{"formula": "second transition state in the aqueous cleavage of the Si-N bond of Si(OSiH3)2(NH2)-NHSiH3 (a cluster model of silicon oxynitride) by HF with H3O⁺", "case": "3 further explicit waters, etchant at 1 mol/L, its parts already together, associative path; at this point: H transfer", "xc": "ωB97M-V/SMD//B3LYP-D4", "Wiberg bond order between the central Si and the leaving N": 0.63, "intrinsic atomic orbital (IAO) charge on the Si center [e]": 1.86, "leaving-nitrogen IAO charge [e]": -1.06}
{"formula": "Zn and Ti co-doped wurtzite GaN (8.33% and 8.33% of cation sites, respectively)", "case": "(0001) film at -2% biaxial strain, one quasi-random Ga40Zn4Ti4N48 cell, single domain", "xc": "DFT-LDA", "remark": "not checked against measurements", "piezoelectric tensor component e33 [C/m²]": 0.64, "piezoelectric tensor component e31 [C/m²]": -0.65, "piezoelectric tensor component e15 [C/m²]": -0.37, "thin-film piezoelectric stress constant e31,f (clamped) [C/m²]": -0.84}
{"formula": "amorphous SiOCN network in which 11% of the atoms are hydrogen (simulation cell Si40O40N18C10H14)", "case": "one NH3 molecule, at one cell's lowest site, centred 2.18 Å from the nearest atom of the undisturbed glass, closest contact N to H 2.12 Å", "xc": "PBE0-D3(BJ) on r²SCAN+rVV10 geometries", "remark": "not checked against measurements; the glass is a bond-switching model", "solution energy E_sol (gas-phase reference, negative = bound) [eV]": -0.65}
{"formula": "a Si vacancy near the interface of SiO2 on Si(001) under 1.5% biaxial tension", "case": "2.1 Å into the Si from interface 1, at a site bonded to 4 Si, Fermi level at the VBM of Si, against Si", "xc": "HSE", "remark": "one site in one model; a lower state of another sort isn't counted; not checked against measurements", "ΔH_f (q = -1) [eV]": 3.17}
{"formula": "the reaction Ru(C2H5)Cl(CO)3* → RuCl(CO)3* + C2H5* on Ru(0001)", "xc": "rev-vdW-DF2", "remark": "this method missed its lab check; a ligand is bound by another atom than usual; only an estimate, as no saddle converged", "reaction barrier measured from the adsorbed reactant [eV]": 1.40}
{"formula": "MnP-type NiSi(010) / 3.5 O atoms nm⁻² / MnP-type NiSi(010)", "case": "listed from the bottom up, close-packed rows parallel", "xc": "r²SCAN + Landauer transport", "remark": "this method missed its lab check on sharp joins of pure metals; an idealized interface; a lower structure may exist", "resistance-area product [fΩ m²]": 1.30, "average electron reflection coefficient [%]": 42.0, "Landauer–Büttiker conductance per unit area [×10¹⁵ S/m²]": 0.3234}
{"formula": "atomic N adsorbed on bare α-quartz SiO2(0001), closed by siloxane bridges", "case": "coverage 0.70 per nm², reacted: NO (with O from the surface, on Si)", "xc": "HSE06-D3//r²SCAN+rVV10", "remark": "not checked against measurements; other products may be lower", "reactive adsorption energy from the gas (negative if exothermic) [eV]": -0.45}
{"formula": "gas-phase reaction HfCpCl3 + Si(NH2)4 → Hf(NH2)CpCl2 + SiCl(NH2)3", "case": "second reactant: a molecular model of an amino group; surface modeled: silicon nitride", "xc": "ωB97X-D3(BJ)", "remark": "the pair has a much lower bound form, so the molecule may stay on the site instead", "reaction entropy ΔS_r (298 K, 1 bar) [J/(mol K)]": 15.9, "ΣZPE(products) − ΣZPE(reactants) [kJ/mol]": -4.1}
{"formula": "gaseous CrO2Cl⁻", "case": "triplet, anion of: chlorodioxochromium", "xc": "ωB97X-D3(BJ)", "central atom–ligand distance d(Cr–O) [Å]": 1.602, "interatomic distance d(Cr-Cl) [Å]": 2.271, "Cl–Cr–O angle [deg]": 117, "O-Cr-O bond angle [deg]": 126}
{"formula": "cubic In2O3", "case": "Na(In) center, C2-symmetric In site, neutral, 1e20 defects/cm³", "xc": "PBEsol (partly with r²SCAN force constants) + T-matrix and Boltzmann transport", "remark": "the same calculation in r2SCAN missed its lab check", "phonon thermal conductivity at 300 K with the defect's mass mismatch but unchanged force constants [W/m·K]": 12.3, "κ_L (300 K, defect IFC perturbation only) [W/m·K]": 9.91}
{"formula": "bare amorphous Al2O3 substrate", "case": "surface O atom (bonded to 2 Al, and to Hf of the adsorbate; 0.2 Å above the adsorbate-free surface's top heavy atom; one of 2 alike) beside reacted HfCl4 (split into Cl3Hf (on Al and O) and Cl (on Al)), coverage 0.90 per nm²", "xc": "r²SCAN on r²SCAN+rVV10 geometries", "remark": "one small patch, and a learned potential made the glass; other products may be lower", "Bader atomic charge q(O) in the electronic ground state [e]": -1.53, "final-state partial charge on O from Bader analysis, including the charge of the core hole [e]": -0.89, "spread of initial-state O 1s binding-energy shifts over like sites (maximum minus minimum) [eV]": 0.12}
{"formula": "oxygen vacancy (V_O) in amorphous indium gallium zinc oxide with In:Ga:Zn = 2:1:1", "case": "171-atom sample no. 4, Fermi level at the conduction band minimum, against ½O2", "xc": "HISS", "remark": "a learned potential made the glass; not checked against measurements; corrected for the glass's own relaxation", "lowest defect formation energy over all sites, charge state +2 [eV]": 2.78}
{"formula": "the gas-phase insertion SiF4 + SiH2 → SiH2FSiF3", "xc": "CCSD(T)//ωB97X-D3(BJ)", "H(products) − H(reactants) at 298 K [kJ/mol]": -176.0}
{"formula": "bare Mo(110) surface", "case": "reaction AlEt3 → C6H14Al* + H* (by C-H scission; AlEt3 = triethylaluminium) at a full inhibitor layer of aniline (bound by aniline → C6H6N* + ½ H2; 2.6 per nm²), 1.54 nm² cell", "xc": "rev-vdW-DF2//r²SCAN+rVV10", "remark": "not checked against measurements", "saddle-point energy relative to the isolated reactants [eV]": 1.13, "E_TS − E_IS, with the adsorbed state as initial state (IS) [eV]": 2.04, "shift of the transition-state energy by the inhibitor, inhibited less uninhibited surface, each at its best site [eV]": 2.98}
{"formula": "AsH3 on a clean germanium (100) surface, p(2×2) reconstruction with asymmetric (buckled) dimers", "case": "coverage 0.78 per nm², reacted: split into AsH2 (on Ge) and H (on Ge), 1 As-H bond opened", "xc": "rev-vdW-DF2//r²SCAN+rVV10", "remark": "the same calculation in r2SCAN+rVV10 missed its lab check; other products may be lower", "reactive adsorption energy from the gas (negative if exothermic) [eV]": -1.22}
{"formula": "non-crystalline In–Ga–Zn oxide with [In]:[Ga]:[Zn] = 4:1:1", "case": "Ga atom (neighbours O at 1.81, 1.82, 1.85 and 1.86 Å; nearest metal In at 3.02 Å; 2.65 Å from the defect) at interstitial H (charge +1; as a hydroxyl; nearest metals Zn at 2.5 Å, In at 2.6 Å, Ga at 2.6 Å, In at 2.7 Å and In at 3.0 Å)", "xc": "r²SCAN ΔSCF", "remark": "not checked against measurements; a learned potential made the glass; without the cell's charged background, about 0.2 eV higher per unit of positive charge", "Ga 2p XPS binding energy shift vs. the mean over Ga atoms in the defect-free film [eV]": -0.51}
{"formula": "elementary step SiFCH3* + * → SiCH3* + F* on Ir(111)", "xc": "RPBE//rev-vdW-DF2", "remark": "not checked against measurements", "reaction energy relative to isolated adsorbed species, without coadsorbate interactions [eV]": 1.05}
{"formula": "an isolated pair of neutral N and Hf atoms", "case": "lowest electronic state found, classical scattering by the repulsive part of the potential, by centre-of-mass energy", "xc": "scalar-relativistic CCSD(T)", "remark": "not checked against measurements; less sure, as one determinant describes the pair poorly", "momentum transfer cross-section σ_mt at a collision energy of 100 eV [Å²]": 2.62, "momentum transfer cross-section σ_mt at a collision energy of 300 eV [Å²]": 1.63, "momentum transfer cross-section σ_mt at a collision energy of 1000 eV [Å²]": 0.841, "momentum transfer cross-section σ_mt at a collision energy of 3000 eV [Å²]": 0.402}
{"formula": "amorphous Si3N4 with 4.3 NH2 and 4.3 NH per 100 Å² of surface", "case": "reaction Mo(cht)(CO)3 → Mo(cht)(CO)2* + CO (Mo(cht)(CO)3 = tricarbonyl(cycloheptatriene)molybdenum) at a full inhibitor layer of acetic acid (bound by AcOH + NH2* → C2H3O2* + NH3; 4.3 per nm²), less one molecule per cell,, 1.16 nm² cell, gas at 10 Pa", "xc": "transition-state theory on ωB97M-V//r²SCAN+rVV10", "remark": "not checked against measurements; its edge-sharing tetrahedra may be unusually reactive; one patch of a glass that a learned potential made; the slab has a lower form; with estimated vibrations", "log10 of the rate constant from the adsorbed state in s⁻¹ at 250 °C": -0.9}
{"formula": "CoH(PF2)(PF3)2 on the Al/Co-terminated (110) surface of CoAl", "xc": "optB88-vdW//rev-vdW-DF2", "remark": "the same calculation in rev-vdW-DF2 missed its lab check; the program warned about an electronic state; some starts fell apart, so it may be short-lived", "formation energy ΔE_f with respect to solid cobalt and gaseous HF, PH3 and H2 [eV]": -8.40}
{"formula": "initially bare (10-10) surface of wurtzite ZnO, with 1.5 nm⁻² O each replaced by 2 Br", "case": "reaction O(surface) + 2 HBr(g) → 2 Br(surface) + H2O(g), 1.34 nm² cell", "xc": "RPBE//r²SCAN+rVV10", "remark": "not checked against measurements", "cumulative average reaction energy up to this coverage, starting from zero [eV]": -2.05, "mean energy change of the reaction on going from 0.7 nm⁻² to this coverage [eV]": -2.02}
{"formula": "interstitial F segregated to the RuAl(110)/3C-SiC(111) interface with Si termination of the SiC", "case": "one solute atom per 1.64 nm², matched at 13:20 surface cells, rotated by 16.1°, SiC strained by 0.8% and -1.3%", "xc": "GGA-PBEsol", "remark": "the same calculation in r2SCAN missed its lab check; an idealized interface, with no sites tried inside the SiC; includes a transfer of charge that parted faces wouldn't have", "solute-induced change in the work of separation per solute atom in the Rice-Wang model, solute on the SiC side after fracture (negative = embrittling) [eV]": -3.62}
{"formula": "gas-phase dissociation Sn(NEtMe)2 → Sn(NEtMe) + NEtMe", "xc": "r²SCAN-D4//ωB97X-D3(BJ)", "remark": "not checked against measurements", "bond dissociation energy at 0 K [eV]": 2.35}
{"formula": "wurtzite ZnO alloyed with Ca at 8.33% of the cation sites", "case": "(0001) film at +2% biaxial strain, one quasi-random Zn44Ca4O48 cell", "xc": "GGA-PBEsol", "remark": "not checked against measurements", "longitudinal wave velocity along the c axis at constant electric displacement [km s⁻¹]": 5.79}
{"formula": "a free-standing (100) film of 6 cation layers cut from polar orthorhombic (Pca21) Hf0.5Zr0.5O2", "case": "polar axis c, Hf and Zr in alternate planes, 1×2 cell, bare, doped with 2 Gd for Hf and 1 O vacancy per 51 Å² cell, dopants in the second cation layer at the face with the lower vacuum level before doping", "xc": "one-shot HSE06 on r²SCAN+rVV10 orbitals and geometries", "remark": "not checked against measurements; the doped film is only metastable", "E_sol (from bixbyite Gd2O3, releasing m-HfO2) [eV per Gd]": 0.560}
{"formula": "Al2Lu", "sg": "Fd-3m", "case": "Al vacancy", "xc": "PBEsol + dilute-defect thermodynamics", "remark": "not checked against measurements", "effective defect formation energy in the stoichiometric compound at low temperature [eV]": 1.62}
{"formula": "BN", "sg": "F-43m", "case": "Zn on B's site, charge -1, no free-carrier scattering, 1e20 defects/cm³", "xc": "PBEsol (partly with r²SCAN force constants) + T-matrix and Boltzmann transport", "remark": "the same calculation in r2SCAN missed its lab check on dopants that give free carriers; the defect's scattering is probably a little low", "average inverse relaxation time for phonon-defect scattering at 3 THz [ns⁻¹]": 0.76, "average inverse relaxation time for phonon-defect scattering at 4 THz [ns⁻¹]": 3.8, "average inverse relaxation time for phonon-defect scattering at 6 THz [ns⁻¹]": 190, "average inverse relaxation time for phonon-defect scattering at 8 THz [ns⁻¹]": 220, "average inverse relaxation time for phonon-defect scattering at 12 THz [ns⁻¹]": 65, "average inverse relaxation time for phonon-defect scattering at 16 THz [ns⁻¹]": 97}
{"formula": "gaseous Ir(NH2)⁻", "case": "doublet, anion of: amidoiridium", "xc": "ωB97X-D3(BJ)", "stockholder (Hirshfeld) charge on Ir [e]": -0.67, "Hirshfeld charge of the amido ligand [e]": -0.33, "Hirshfeld spin population on the Ir atom": 1.00, "Hirshfeld spin density on the amido ligand": -0.01}
{"formula": "HfZrO4", "sg": "Pc", "case": "vacancy of Zr next to interstitial H, polar orthorhombic phase, Hf and Zr in alternate (001) planes, charge -1, C1 symmetry, local vibrational mode: the highest of 3, mainly a stretch of O-H", "xc": "PBEsol at r²SCAN's lattice", "harmonic vibrational wavenumber [cm^-1]": 3311}
{"formula": "crystalline InGaZnO4 (R3m) at a substitutional Ce doping level of 1.4×10²¹/cm³ (Ga-site fraction 11.1%)", "case": "crystal with Ga and Zn in separate layers, periodic array of neutral dopants, at the undoped r2SCAN lattice, no spin-orbit coupling", "xc": "r²SCAN", "remark": "not checked against measurements; one dopant per cell can't show mixed charge states; dopant states pin the Fermi level, so the carrier count is an estimate", "free-electron-to-donor ratio n/N_D": 0.26}
{"formula": "exchange reaction SiHCl3(g) + SiH3N(CH3)2(g) → SiHCl2N(CH3)2(g) + SiH3Cl(g)", "xc": "CCSD(T)//ωB97X-D3(BJ)", "remark": "not checked against measurements; part of the path wasn't followed, so the barrier may be higher", "enthalpy of the singlet transition state relative to the separated reactants at 298 K [kJ/mol]": 51.1}
{"formula": "non-crystalline In–Ga–Zn oxide with [In]:[Ga]:[Zn] = 1:3:2", "case": "Zn atom (bonded to 4 O; to 5 O without the defect; 2.28 Å from the defect) at an O vacancy (charge 0; the missing O was bonded to 1 In, 1 Ga and 2 Zn; nearest metals Ga at 1.5 Å, Zn at 1.5 Å, Zn at 2.3 Å, In at 2.7 Å and Ga at 3.4 Å)", "xc": "HSE06 on r²SCAN geometries", "remark": "such values missed their lab check; a learned potential made the glass", "electric quadrupole interaction constant C_Q(⁶⁷Zn) [MHz]": 27.4}